First-principles data

[PBEsol] Al₂PtNi (No. 123), +1.6% uniaxial strain parallel to [001] (remark: without LO-TO splitting): highest Γ-point phonon frequency = 345 cm⁻¹